Calculated properties

Compound & Space group & Case & Functional & Nearest-neighbour Ir–P distance, charge state +2 [Å] & Ir off-site displacement, q = +2 [Å] & Nearest-neighbour Ir–P distance, charge state +1 [Å] & Ir off-site displacement, q = +1 [Å] \\
\hline
InAl3P4 & P-43m & Ir on In's site, an ordered alloy & r2SCAN & 2.29 & 0.02 & 2.31 & 0.07 \\